First-principles data

Within SevenNet-l3i5 (machine-learned potential), tetragonal AgCuCdSiTe₄ in I-4 (remark: without LO-TO splitting) is found to have a highest zone-center phonon frequency of 323 cm-1. Within HISS, tetragonal Zr₅MoSi₄ in P4/m is found to have a calculated band gap of 0.00 eV.